Calculations on In3GaAs3Sb (No. 6) (ε_[001] = -1.5%, uniaxial) with HISS+SOC yield a mean atomic volume of 28 Å^3/atom.
Calculations on MgY2HfO6 (No. 146) with HSE06+BSE yield an exciton binding energy (lowest direct state) of 0.762 eV, a photon energy of the first optically allowed exciton resonance of 5.806 eV and a n(589 nm) with excitonic effects of 2.061.
With PET-OMAD-S (machine-learned potential), we obtain for MgZn3S2Te2 (R3m) a formation energy from the elements of -0.7 eV per atom.
Calculations on BaCu2 (No. 227) (lattice fixed to that of BaPd2) with HSE06 hybrid DFT yield an electronic density of states near the Fermi level (within about 0.2 eV) of 0.248 states/eV per atom.